{"compound": "AgLaSiS₄", "space_group": "I-4", "method": "at 0 K, r²SCAN+rVV10", "largest clamped electro-optic coefficient [pm/V]": 3.11, "max. n³r^S [pm/V]": 50.1, "maximum clamped electro-optic figure of merit n³r/ε (ε along the field) [pm/V]": 3.57}
{"compound": "CrAsO₄", "space_group": "Cmmm", "method": "DFT (r2SCAN)", "electron DOS mass [m0]": 0.71, "effective electron mass mn* in the direction of lowest mass [m0]": 0.63, "maximum directional electron effective mass [m0]": 0.82, "interband spacing to the next-higher band at the electron band edge [eV]": 1.57, "hole density-of-states effective mass [m0]": 2.54, "effective hole mass mh* along the direction of smallest mass [m0]": 2.18}
{"compound": "RhCa₂H₆", "space_group": "Fm-3m", "method": "r²SCAN+rVV10", "total magnetic moment per atom [μB/atom]": 0.0}
{"compound": "MoVH₄", "space_group": "P4/mmm", "method": "DFT (r2SCAN)", "total magnetic moment per atom [μB/atom]": 0.0}
{"compound": "CsAgCdSe2", "space_group": "Cmme", "method": "DD-RSH-CAM with spin-orbit coupling", "theoretical VBM–CBM gap [eV]": 3.2}
{"compound": "CaGeTe₂", "space_group": "Fd-3m", "method": "r²SCAN+rVV10, averaged at 300 K", "average effective mass of holes [m0]": 0.82}
{"compound": "GdF₃", "space_group": "P6₃/m", "method": "harmonic phonons (r²SCAN, with PBEsol's Born charges)", "min. optical phonon freq. at Γ (DFT-r2SCAN, neg. if imag.) [cm-1]": 116, "largest vibrational wavenumber at the Brillouin-zone centre (r2SCAN, LO shift omitted) [cm-1]": 460, "lowest r2SCAN vibrational frequency among modes that double the unit cell (negative for an imaginary mode) [cm-1]": 36, "largest imaginary phonon frequency (r2SCAN, given as negative, 0 if none) [cm-1]": 0, "highest frequency in the r²SCAN phonon dispersion [cm-1]": 462, "mean phonon wavenumber at the r²SCAN level [cm-1]": 260}
{"compound": "KPt2S3", "space_group": "R-3m", "method": "DFT (r2SCAN)", "calculated density [g/cm^3]": 6.27, "signed distance to the hull of all other phases (positive above) [meV/atom]": -49, "E_coh per atom [eV/atom]": 4.32, "measured": "KPt2S3 (phase not stated): density = 6.44 g/cm³ (288 K)"}
{"compound": "pyrochlore Ti₂Ho₂O₇", "method": "DFT (r2SCAN)", "mean atomic volume [Å3/atom]": 12}
{"compound": "VScSr₂O₆", "space_group": "R32", "method": "DFT (r2SCAN)", "calculated density [g/cm^3]": 4.94, "E_coh per atom [eV/atom]": 6.15}
{"compound": "HfCs₂I₆", "space_group": "Fm-3m", "method": "DFT (r2SCAN)", "ε∞ (r2SCAN)": 4.04}
{"compound": "α-ZrNBr", "method": "r²SCAN+rVV10", "calculated density [g/cm^3]": 4.77, "signed distance to the hull of all other phases (positive above) [meV/atom]": 43, "E_coh per atom [eV/atom]": 5.99}